binary-encounter-Bethe (BEB) theory on G0W0 levels//ωB97X-D3(BJ) predicts that gaseous CoEt(CO)3 (name: tricarbonyl(ethyl)cobalt) (remark: not checked against measurements) has a total ionisation cross section σ_ion for 50 eV electrons of 16.6 Å², a total ionisation cross section σ_ion for 70 eV electrons of 18.5 Å², a total ionisation cross section σ_ion for 100 eV electrons of 18.9 Å², a total ionisation cross section σ_ion for 200 eV electrons of 16.4 Å², a total ionisation cross section σ_ion for 500 eV electrons of 10.5 Å² and a total ionisation cross section σ_ion for 1000 eV electrons of 6.58 Å².
binary-encounter-Bethe (BEB) theory on G0W0 levels//ωB97X-D3(BJ) predicts that gaseous HfCpF (name: (cyclopentadienyl)fluorohafnium) (remark: not checked against measurements; spin-contaminated) has a total ionisation cross section σ_ion for 50 eV electrons of 17.5 Å², a total ionisation cross section σ_ion for 70 eV electrons of 18.2 Å², a total ionisation cross section σ_ion for 100 eV electrons of 17.6 Å², a total ionisation cross section σ_ion for 200 eV electrons of 14.0 Å², a total ionisation cross section σ_ion for 500 eV electrons of 8.24 Å² and a total ionisation cross section σ_ion for 1000 eV electrons of 5.01 Å².
binary-encounter-Bethe (BEB) theory on G0W0 levels//ωB97X-D3(BJ) predicts that gaseous Hf(NMe2)3(OiPr) (name: tris(dimethylamido)(isopropoxo)hafnium) (remark: not checked against measurements) has a total ionisation cross section σ_ion for 50 eV electrons of 40.1 Å², a total ionisation cross section σ_ion for 70 eV electrons of 42.3 Å², a total ionisation cross section σ_ion for 100 eV electrons of 41.1 Å², a total ionisation cross section σ_ion for 200 eV electrons of 32.6 Å², a total ionisation cross section σ_ion for 500 eV electrons of 19.1 Å² and a total ionisation cross section σ_ion for 1000 eV electrons of 11.6 Å².
binary-encounter-Bethe (BEB) theory on G0W0 levels//ωB97X-D3(BJ) predicts that gaseous SiMe2(OtBu) (name: (tert-butoxo)dimethylsilicon) (remark: not checked against measurements) has a total ionisation cross section σ_ion for 50 eV electrons of 22.2 Å², a total ionisation cross section σ_ion for 70 eV electrons of 23.4 Å², a total ionisation cross section σ_ion for 100 eV electrons of 22.6 Å², a total ionisation cross section σ_ion for 200 eV electrons of 17.8 Å², a total ionisation cross section σ_ion for 500 eV electrons of 10.3 Å² and a total ionisation cross section σ_ion for 1000 eV electrons of 6.24 Å².
binary-encounter-Bethe (BEB) theory on G0W0 levels//ωB97X-D3(BJ) predicts that gaseous TaI2 (name: tantalum diiodide) (remark: not checked against measurements; a ground state's spin is unsure) has a total ionisation cross section σ_ion for 50 eV electrons of 17.1 Å², a total ionisation cross section σ_ion for 70 eV electrons of 16.7 Å², a total ionisation cross section σ_ion for 100 eV electrons of 15.3 Å², a total ionisation cross section σ_ion for 200 eV electrons of 11.1 Å², a total ionisation cross section σ_ion for 500 eV electrons of 6.14 Å² and a total ionisation cross section σ_ion for 1000 eV electrons of 3.63 Å².
binary-encounter-Bethe (BEB) theory on G0W0 levels//ωB97X-D3(BJ) predicts that gaseous GaMe(NHMe) (name: methyl(methylamido)gallium) (remark: not checked against measurements) has a total ionisation cross section σ_ion for 50 eV electrons of 12.0 Å², a total ionisation cross section σ_ion for 70 eV electrons of 12.6 Å², a total ionisation cross section σ_ion for 100 eV electrons of 12.2 Å², a total ionisation cross section σ_ion for 200 eV electrons of 9.81 Å², a total ionisation cross section σ_ion for 500 eV electrons of 5.97 Å² and a total ionisation cross section σ_ion for 1000 eV electrons of 3.72 Å².
binary-encounter-Bethe (BEB) theory on G0W0 levels//ωB97X-D3(BJ) gives gaseous TiCp(OH) (name: (cyclopentadienyl)(hydroxo)titanium) (remark: not checked against measurements) a total ionisation cross section σ_ion for 50 eV electrons of 17.7 Å², a total ionisation cross section σ_ion for 70 eV electrons of 18.6 Å², a total ionisation cross section σ_ion for 100 eV electrons of 18.2 Å², a total ionisation cross section σ_ion for 200 eV electrons of 14.6 Å², a total ionisation cross section σ_ion for 500 eV electrons of 8.67 Å² and a total ionisation cross section σ_ion for 1000 eV electrons of 5.28 Å².
binary-encounter-Bethe (BEB) theory on G0W0 levels//ωB97X-D3(BJ) predicts that gaseous Al(NH3) (name: amminealuminium) (remark: not checked against measurements; a structure keeps a stray imaginary mode) has a total ionisation cross section σ_ion for 50 eV electrons of 8.99 Å², a total ionisation cross section σ_ion for 70 eV electrons of 8.49 Å², a total ionisation cross section σ_ion for 100 eV electrons of 7.57 Å², a total ionisation cross section σ_ion for 200 eV electrons of 5.39 Å², a total ionisation cross section σ_ion for 500 eV electrons of 2.94 Å² and a total ionisation cross section σ_ion for 1000 eV electrons of 1.73 Å².
binary-encounter-Bethe (BEB) theory on G0W0 levels//ωB97X-D3(BJ) gives gaseous Hf(NCO) (name: (isocyanato)hafnium) (remark: not checked against measurements) a total ionisation cross section σ_ion for 50 eV electrons of 10.7 Å², a total ionisation cross section σ_ion for 70 eV electrons of 10.9 Å², a total ionisation cross section σ_ion for 100 eV electrons of 10.4 Å², a total ionisation cross section σ_ion for 200 eV electrons of 8.19 Å², a total ionisation cross section σ_ion for 500 eV electrons of 4.82 Å² and a total ionisation cross section σ_ion for 1000 eV electrons of 2.93 Å².
binary-encounter-Bethe (BEB) theory on G0W0 levels//ωB97X-D3(BJ) predicts that gaseous Zr(NEtMe)3 (name: tris(ethylmethylamido)zirconium) (remark: not checked against measurements) has a total ionisation cross section σ_ion for 50 eV electrons of 40.1 Å², a total ionisation cross section σ_ion for 70 eV electrons of 41.8 Å², a total ionisation cross section σ_ion for 100 eV electrons of 40.3 Å², a total ionisation cross section σ_ion for 200 eV electrons of 31.5 Å², a total ionisation cross section σ_ion for 500 eV electrons of 18.3 Å² and a total ionisation cross section σ_ion for 1000 eV electrons of 11.0 Å².